Calculated properties

A (110) slab of LaScAgGa in #216 (7.6 Å thin film) was studied in GGA-PBEsol, where its surface energy equals 1.01 J/m2.
Within DFT-LDA, the (101) surface of CaRhBi2 in P4/nmm (8.2 Å film) (remark: doubtful: it includes the strain energy of another functional's geometry) is found to have a surface energy of 0.67 J/m2.